DFT results

Mg3LuSc2N3O3 (C2/m) by r²SCAN+rVV10 (remark: doubtful: it includes the strain energy of another functional's geometry) → ΔH_mix relative to MgScNO (P4/mmm) and MgLuNO (P4/mmm) 8.109 meV atom⁻¹